crystal; space group; case; theory; substitutional energy [eV]
Sc3Cu2Ga9; C2/m, no. 12; Hf dopant on a Sc site (Hf(Sc)) (next to 2 Cu and 10 Ga), 1 in 6; PET-OMat-S (machine-learned potential); 0.75